Simulation summary

Sr₂NaN (P3̄m1, no. 164)
functional: PBEsol
phonon-limited resistivity at 300 K: 12.7 μΩ cm

Hf4Sn2B2C (R-3m)
functional: r²SCAN
phonon-limited resistivity at 300 K: 16.3 μΩ cm

In₄ZnNiLu (P4/mmm, no. 123)
functional: PBEsol
phonon-limited resistivity at 300 K: 12.3 μΩ cm

AlLa₃Cl₃ (Pm3̄m, no. 221)
functional: r²SCAN
phonon-limited resistivity at 300 K: 30.1 μΩ cm